Formula, Symmetry, Theory, Remark, Mean electron mass [electron masses]
TeAsBr, P21/m, rev-vdW-DF2, -, 0.29
SbInF6, "R-3, rhombohedral", PBEsol, doubtful: it relaxed to a cell whose proportions differ from the given one's by over 8%, 0.61